Calculated properties

Q: What does RPBE give for Cl at the Σ7 (21-30)[0001] symmetric tilt grain boundary in hcp Ru (one solute atom per 0.61 nm²) (remark: only its sign in r2SCAN was checked against measurements; the host has moments that may be an artifact)?
A: The Rice-Wang ΔW_sep per solute, most favorable free-surface site on either side of the fracture (< 0 embrittling) is -4.49 eV.

Task: estimate the LAK on r²SCAN geometries result for InP (F-43m) at a substitutional Si doping level of 6.1×10²⁰ cm⁻³ (P-site dopant fraction x = 3.12%) (periodically arranged neutral impurities, cell dimensions from r2SCAN+rVV10 for the undoped crystal, no spin-orbit interaction) (remark: the same calculation in HSE06 missed its lab check).
Answer: theoretical shift in bandgap energy from the undoped to the doped crystal (host-like band edges) -0.073 eV